Simulation summary

* rhombohedral CdScInO$_4$ [R3m], neutral missing Cd atom (v$_\text{Cd}$), 28-atom supercell: PW91 net magnetic moment of the simulation cell (spin only) 2 Bohr magnetons, largest atomic spin magnetic moment 0.486 Bohr magnetons